{"formula": "wurtzite AlN with 16.7% In on the cation sublattice", "case": "(0001) layer under equibiaxial strain of -3%, one Al40In8N48 special quasi-random cell, domain-wall-free polarity inversion through the h-BN-like layered structure", "xc": "DFT (PBEsol)", "remark": "not checked against measurements", "energy barrier for polarization reversal [meV per formula unit]": 690.0, "relative energy of the reversed state (initial state = 0, dopants not redistributed) [meV per formula unit]": 0.3, "spontaneous polarisation along c, taken as half the switched charge [μC/cm²]": 144.5}